| crystal | system | theory | remark | segregation energy from an interstitial site in bulk Si (negative if bound) (most stable site) [eV] |
|---|---|---|---|---|
| interstitial H at the Σ3 (111)[1-10] symmetric tilt grain boundary in diamond-cubic Si | q = -1, 1 solute atom per 1.16 nm² | DFT-r2SCAN | not checked against measurements; no finite-size charge correction | -0.19 |